DFT results

| compound | system | theory | remark | mean polar off-centring of zirconium along the a axis [Å] | polar displacement parallel to b averaged over zirconium sites [Å] | mean Zr polar displacement ⟨uc⟩ [Å] | ionic polarization calculated from formal charges [μC/cm2] |
|---|---|---|---|---|---|---|---|
| SrZrO3 in the perovskite structure with 1 In and 1 F substituting for Zr and O, respectively, per 8 f.u. | lowest-energy configuration found, zero stress, space group P1, pseudocubic axes with a ≤ b ≤ c | DFT-LDA | not checked against measurements; includes local shifts around the defects | 0.001 | 0.006 | 0.018 | 1.5 |